Task: estimate the transition-state theory on r2SCAN+rVV10 (no better than guessing on published processes) result for the initial uptake of HfI4 after the inhibitor butylphosphonic acid (100 Pa; a layer with a one-molecule gap in each cell wherever it stays) on bare Ru(0001) versus amorphous HfO2 with 6.7 OH per nm² (precursor at 10 Pa) (remark: this method missed its lab check on sticking probabilities; first steps on ideal surfaces, not a film's selectivity; one patch of a glass that a learned potential made; this approach missed its lab check on selectivity; uptake on HfO2 may be too high; uptake on Ru(0001) is rough).
Answer: log10 of the uptake rate ratio of Ru(0001) to HfO₂ at 150 °C -16.9 and log10 of the uptake rate ratio of Ru(0001) to HfO₂ at 250 °C -14.5